Simulation summary

orthorhombic CoMnGe was studied in r²SCAN, where its enthalpy of formation equals -0.2 eV per atom.
Within r²SCAN, Pt<sub>3</sub>Nb<sub>5</sub> in Fmmm, no. 69 is found to have a net magnetization of 0.0 μ_B/atom.
Within r²SCAN, Sb<sub>16</sub>O<sub>21</sub> in P-43m, no. 215 (no spin) is found to have a volume of 20 Å³ per atom.
Within r2SCAN+rVV10 with independent particles and HSE06's gap, Pd<sub>3</sub>Cs<sub>2</sub>S<sub>4</sub> in Fmmm, no. 69 is found to have an ion-clamped dielectric constant within the independent-particle approximation (IPA) of 6.25, a variation of the optical absorption onset with polarisation of 0.45 eV, a theoretical maximum solar cell efficiency for a film 500 nm thick of 11.7 % and an absorption coefficient at 589 nm of 0.00 per μm.